{"compound": "Cd4Mg2Te2SSe3", "space_group": "Cm", "system": "on the lattice of Mg2Ge4Te2SSe3", "method": "PBEsol", "mean distance to the nearest neighbour [Å]": 2.743, "mean distance from the Cd site to its 6 nearest neighbours [Å]": 2.862}
{"compound": "beta-cristobalite SiO2", "space_group": "I-42d", "system": "+2.4% shear strain between [110] and [001]", "method": "r2SCAN", "mean distance to the nearest neighbour [Å]": 1.612, "shortest distance from O to its first shell of neighbours [Å]": 1.612, "longest distance from O to its first shell of neighbours [Å]": 1.613}
{"compound": "InTl2ScCl6", "space_group": "R3", "system": "+3% uniaxial strain along [1-100], other dimensions held", "method": "PBEsol", "mean distance to the nearest neighbour [Å]": 2.678, "shortest distance from Tl to its first shell of neighbours [Å]": 3.137, "longest distance from Tl to its first shell of neighbours [Å]": 3.289}
{"compound": "PdRb2OSe", "space_group": "Imm2", "system": "+5.4% shear strain between [010] and [001]", "method": "HSE06", "mean distance to the nearest neighbour [Å]": 2.488, "shortest distance from Pd to its first shell of neighbours [Å]": 2.169, "longest distance from Pd to its first shell of neighbours [Å]": 2.403}
{"compound": "Bi3Zn4Ba2P", "space_group": "C222", "system": "+3% biaxial strain in the (001) plane, other dimensions held", "method": "r2SCAN", "mean distance to the nearest neighbour [Å]": 2.904, "shortest distance from P to its first shell of neighbours [Å]": 2.621, "longest distance from P to its first shell of neighbours [Å]": 2.621}
{"compound": "In4SSe3Te2", "space_group": "R3m", "system": "on the lattice of Sb4SSe3Te2", "method": "r2SCAN+D3(BJ)", "mean distance to the nearest neighbour [Å]": 2.775, "mean distance from the In site to its first shell of neighbours [Å]": 2.848}
{"compound": "CdSnS2", "space_group": "C2", "method": "PBEsol", "remark": "doubtful", "mean distance to the nearest neighbour [Å]": 2.588, "lattice constant b [Å]": 4.417, "lattice constant c [Å]": 6.605}
{"compound": "PbSnSr3Li4N6", "space_group": "Cm", "system": "on the lattice of Li4Sr3SnGeN6", "method": "r2SCAN", "mean distance to the nearest neighbour [Å]": 2.084, "mean distance from the Pb site to its 4 nearest neighbours [Å]": 2.198}